Computed values

As measured, ZnSiO3 (phase not stated) has a formation enthalpy of -1260 kJ/mol (298 K). ZnSiO3 (space group Pnma) was studied in r2SCAN meta-GGA, where its energy of formation equals -2.26 eV per atom.
ordered GaTe0.5S0.5 (space group C2/m) was studied in r2SCAN+D3(BJ), where its energy of formation equals -0.58 eV per atom.